Compound; Symmetry; Method; Result
InSiS₃; C2/m; r2SCAN+rVV10; "bulk over shear modulus 1.81; longitudinal sound speed 4.02 km/s; transverse sound speed 2.27 km/s; mean sound speed 2.52 km/s; Debye temperature 269 K; minimum lattice thermal conductivity 0.61 W/(m K)"
NaTlCa₂F₈; Pmmm; r2SCAN shifted to the HSE06 gap; "refractive index at 589 nm (along a) 1.52; refractive index at 589 nm (along b) 1.54; refractive index at 589 nm (along c) 1.56"
Mn₂₃FeO₃₂; P-1; r2SCAN+U shifted to the HSE06 gap; "refractive index at 589 nm (at 39° from a) 2.06; refractive index at 589 nm (at 51° from a) 2.39; refractive index at 589 nm (at 34° from c) 2.43"
MnAlCr₄S₈; F-43m; DFT (r2SCAN); "mean Bader basin volume (Mn) 13.7 Å³; mean Bader basin volume (Al) 5.8 Å³; mean Bader basin volume (Cr) 9.8 Å³; mean Bader basin volume (S) 24.4 Å³"